compound & space group & system & theory & result \\
\hline
ordered Cs0.75K0.25Au & P4/mmm, #123 & Ca replacing K (Ca_K) & the study of a defect (r²SCAN+rVV10, against HSE06's band edges) & defect's formation energy in mid-gap, under the growth that favours it 0.02 eV \\
PaTe3 & P2_1/m, #11 & - & r²SCAN+rVV10 & density 7.85 g/cm³; energy above competing phases -47 meV/atom; cohesive energy 4.48 eV/atom; states at Fermi level 0.21 per eV per atom \\
La2WMoN6 & Pc & neutral N vacancy, N-rich & DFT-r2SCAN & defect formation energy 1.12 eV \\
full-Heusler Ru2TiGe(110) slab & - & - & DFT-r2SCAN & surface energy 2.42 J/m2 \\
SnAs2O6 & P-31m & - & DFT-r2SCAN & density 5.42 g/cm³; energy above competing phases 170 meV/atom; cohesive energy 4.20 eV/atom \\
Cu3Mg2TaO6 & C2/m, #12 & - & the study of doping limits (r²SCAN, against HSE06's band edges) & p-type doping limit above the valence-band top -0.41 eV; n-type doping limit below the conduction-band bottom 1.30 eV \\
V3OsBe8(0001) slab & P3m1, #156 & - & DFT-r2SCAN & surface energy 2.98 J/m2 \\
TlAs & F-43m, #216 & - & r²SCAN+rVV10 & shear modulus 22 GPa; Young's modulus 56 GPa \\